Computed values

gaseous c-C4F8O, name: octafluorotetrahydrofuran
functional: ωB97X-D3(BJ)
bond distance d(C–F): 1.342 Å
bond distance d(C–O): 1.390 Å
shortest C–C bond distance: 1.548 Å
greatest internuclear distance between two C atoms bonded to each other: 1.559 Å